First-principles data

Crystal	Space group	System	measured	Functional	Remark	Result
Pd3ZnIn2	P4/mmm	-	-	PET-MAD-S 1.6 (machine-learned potential)	-	volume 16.3 Å³ per atom
WRhPt	I4mm	(110) slab, film 3.9 angstroms in thickness	-	PBEsol+DMFT	-	largest persistent d-electron local moment in the paramagnet 0.109 μ_B; max. instantaneous d moment 1.262 μ_B; mass enhancement m*/m 1.077
Co3Si	Cmcm	-	-	GGA-PBEsol	-	volume 10.3 Å³ per atom
galena (PbS)	Fm-3m	Ta substitutional on Pb, site fraction 1/16	undoped PbS (Fm-3m): band gap = 0.4 eV (298 K)	r2SCAN-L	doubtful: the moment doesn't fit the electron count, so bands are partly filled on this k-mesh	calculated widest band gap in the vicinity of the Fermi level 1.031 eV; calculated energy gap between occupied and unoccupied states 0.000 eV